Within HSE06@PBE, Se substituting for Br (3-fold site) in orthorhombic BaBr2 in Pnma (1 in 16) is found to have a theoretical widest gap near the Fermi level of 2.754 eV, a theoretical gap between filled and empty levels of 1.689 eV, a net spin moment of the cell of 1 μB and a largest spin moment on one atom of 0.345 μB.